formula; case; theory; remark; result
GaAlAs2 (P-4m2) with C on 3.12% of the Al sites (3.4×10²⁰ cm⁻³); ordered alloy, periodic array of neutral dopants, at the undoped r2SCAN lattice, no spin-orbit coupling; TASK on r2SCAN geometries; not checked against measurements; "band velocity relative to the undoped band's (corrected for the array's band folding, conduction band, at the level that one electron per dopant would reach) 0.95; spectral weight kept by the unfolded band (conduction band, at the level that one electron per dopant would reach) 88 %; share of the band on C (conduction band, at the level that one electron per dopant would reach) 2.9 %; share of the band on the replaced atom before doping (conduction band, at the level that one electron per dopant would reach) 0.2 %"
As-doped diamond (Fd-3m) with [As] = 5.5×10²¹ cm⁻³ (3.12 at.% on C sites); periodic array of neutral dopants, at the undoped r2SCAN lattice, no spin-orbit coupling; LAK on r2SCAN geometries; not checked against measurements; "band velocity relative to the undoped band's (corrected for the array's band folding, at the Fermi surface) 0.95; spectral weight kept by the unfolded band (at the Fermi surface) 92 %; share of the band on As (at the Fermi surface) 15 %; share of the band on the replaced atom before doping (at the Fermi surface) 3.1 %"
InGaZnO4 (R3m) with Ge on 4% of the Ga sites (4.9×10²⁰ cm⁻³); crystal with Ga and Zn in separate layers, periodic array of neutral dopants, at the undoped r2SCAN lattice, no spin-orbit coupling; TASK on r2SCAN geometries; not checked against measurements; "band velocity relative to the undoped band's (corrected for the array's band folding, at the Fermi surface) 1.01; spectral weight kept by the unfolded band (at the Fermi surface) 98 %; share of the band on Ge (at the Fermi surface) 2.1 %; share of the band on the replaced atom before doping (at the Fermi surface) 0.8 %"
2H-WS2 (P63/mmc) substitutionally doped with antimony to 3.7×10²⁰ cm⁻³ (1% of the sulfur sites); bulk layered crystal, periodic array of neutral dopants, at the undoped r2SCAN+rVV10 lattice, no spin-orbit coupling; TASK on r2SCAN+rVV10 geometries; not checked against measurements; "band velocity relative to the undoped band's (corrected for the array's band folding, at the Fermi surface) 0.94; spectral weight kept by the unfolded band (at the Fermi surface) 89 %; share of the band on Sb (at the Fermi surface) 2.9 %; share of the band on the replaced atom before doping (at the Fermi surface) 0.3 %"